compound & symmetry & system & method & remark & result & measured \\
\hline
CoAl$_3$ & P4/mmm & Au$_{\mathrm{Co}}$, 1 in 8 & DFT-LDA & doubtful: it includes the strain energy of another functional's geometry & substitution energy 1.0 eV & - \\
MgFeO$_2$ & R$\bar{3}$m & - & MACE-MPA-0 (machine-learned potential) & - & elastic constant C11 241.1 GPa; elastic constant C12 122.2 GPa; elastic constant C13 80.63 GPa; elastic constant C33 279.6 GPa; elastic constant C44 -21.01 GPa & - \\
tetragonal GaNaTe2 & I4/mcm, no. 140 & - & HSE06@PBE & - & calculated band gap 0.7 eV & - \\
K2Se3 & Cmc21 & (110) surface, 12.0 Å film & WC & doubtful: it includes the strain energy of another functional's geometry & surface energy 0.2 J/m2 & - \\
ZrTiVN$_3$ & P$\bar{3}$m1 & - & DFT (PBEsol) & - & density of states within about 0.4 eV of the Fermi level 0.542 states/eV per atom & - \\
LiGe & I41/a & (110) surface, 3.5 Å film & DFT (PBE) & - & work function 3.5 eV & - \\
Pt$_5$InAs & P4/mmm & Sn$_{\mathrm{In}}$, 1 in 4 & DFT (PBE) & - & density of states within about 0.4 eV of the Fermi level 0.281 states/eV per atom & - \\
BaCaTi2O6 & Cm & - & HSEsol & - & calculated band gap 3.5 eV & - \\
TiSnPtSe$_6$ & Cm & - & DFT (r2SCAN) & doubtful & electron effective mass 0.54 m_e & - \\
Co$_2$SbAsSe$_2$ & P2$_1$ & - & DFT (PBEsol) & - & bulk modulus 132 GPa & - \\
MoB-type tungsten monoboride & - & - & vdW-DF & - & density of states within about 0.4 eV of the Fermi level 0.312 states/eV per atom & - \\
(110) cubic cadmium(II) telluride surface & F$\bar{4}$3m & 9.3 Å film & DFT (PBEsol) & - & electron affinity 3.8 eV & CdTe (F-43m): electron affinity = 4.28 eV (p-type) \\
shandite-type Ni$_3$Pb$_2$Se$_2$ & - & Ga$_{\mathrm{Pb}}$ (8-fold site), 25% Ga & DFT (PBEsol) & doubtful & density of states within about 0.4 eV of the Fermi level 0.562 states/eV per atom; spin polarisation near the Fermi level -5.90 %; net spin moment of the cell 0.566 μB; largest spin moment on one atom 0.112 μB & - \\
YGaO$_3$ & R$\bar{3}$c & - & BLYP & - & hole mass (harmonic mean over directions) 1.133 m_e; highest zone-centre vibration of the computed cell 634.6 cm⁻¹ & - \\
(010) CaMgC$_4$ surface & Cm & 3.7 Å film & DFT (PBE) & - & mean distance to the nearest neighbour 1.605 Å; distance between the film's outermost nuclei 2.121 Å; shortest distance between two atoms 1.256 Å & - \\
CaHBr & P4/nmm & sheet, 1 layer & r²SCAN+D3(BJ) & - & ionization potential 7.1 eV & - \\
rhombohedral antimony(III) selenide & - & free-standing 2D crystal, 1 layer & HSE06+D3(BJ) & - & electron affinity 4.7 eV & Sb2Se3 (Pnma): electron affinity = 4.15 eV \\
(11$\bar{2}$0) ordered Hg$_{0.5}$Cd$_{0.5}$S$_{0.5}$Te$_{0.5}$ surface & R3m & 8.9 Å film & DFT (r2SCAN) & - & ionization potential 5.6 eV & - \\
Nb$_3$Co$_8$ & C2/m & - & SevenNet-0 (machine-learned potential) & - & bulk modulus 199 GPa & - \\
(110) V$_2$CrFe surface & P4/mmm & 4.0 Å film & DFT (PBEsol) & doubtful & mean distance to the nearest neighbour 2.309 Å; distance between the film's outermost nuclei 1.962 Å; shortest distance between two atoms 2.296 Å & - \\
Sn2GeSiO8 & P2 & - & RPBE & - & calculated widest gap near the Fermi level 2.091 eV; calculated gap between filled and empty levels 2.091 eV & - \\
ordered BiBr$_{0.5}$I$_{2.5}$ & Cm & - & PBE+D3(BJ) & - & lattice constant a 7.503 Å; lattice constant b 12.84 Å; lattice constant c 6.871 Å; density 5.682 g/cm³; mean distance to the nearest neighbour 3.022 Å; β of the conventional cell 90.54 ° & - \\
hafnium(IV) carbide (HfC) & I4/mmm & - & DFT (PBEsol) & - & volume 12 Å³/atom & - \\
Si2P2O & Cmc21 & - & PBE0@PBE & - & calculated band gap 2.9 eV & - \\
ordered Cd$_{0.5}$Zn$_{0.5}$Te$_{0.25}$Se$_{0.75}$ & R3m & - & Stillinger-Weber (force field) & - & bulk modulus 60 GPa & - \\
MgBr2 & - & sheet & DFT (r2SCAN) & - & mean distance to the nearest neighbour 2.617 Å; height between the outermost atoms 3.827 Å; lattice constant a 3.839 Å; lattice constant b 6.566 Å; mean distance from Br to its 2 nearest neighbours 2.665 Å & - \\
(110) gamma-copper monobromide surface & - & 4.0 Å film & hybrid DFT (HSE06) & - & electron affinity 2.7 eV & - \\
hcp copper & P6$_3$/mmc & neutral V$_{\mathrm{Cu}}$, under +2% of biaxial strain in the (0001) plane, 36-atom cell, from the pure elements & PET-MAD-S 1.6 (machine-learned potential) & - & formation energy 1.2 eV & Cu (Fm-3m): vacancy formation energy = 1.28 eV (best value from quenching and positron annihilation) \\
ordered MoSe$_{0.25}$S$_{0.75}$Te & - & neutral V$_{\mathrm{Mo}}$ (next to 2 S, 1 Se and 3 Te) in a sheet, 36-atom cell & hybrid DFT (HSE06) & - & calculated gap between filled and empty levels 0.491 eV; net spin moment of the cell 1.995 μB; largest spin moment on one atom 0.370 μB & - \\
YScAl$_4$N$_6$ & Cm & neutral V$_{\mathrm{N}}$ (site 2 of 4), 36-atom cell, from the pure elements & DFT (PBEsol) & - & formation energy 4.7 eV & - \\
copper monoxide (CuO) & P4$_2$/mmc & neutral O$_{\mathrm{i}}$, 32-atom cell & DFT (PBE) & - & largest shift of a host atom 0.689 Å & - \\
(0001) alpha-quartz germanium oxide surface & P3$_1$21 & 11.2 Å film & DFT (r2SCAN) & - & calculated band gap 3.8 eV & bulk GeO2 (hexagonal, quartz type, P3121): band gap = 6.6 eV \\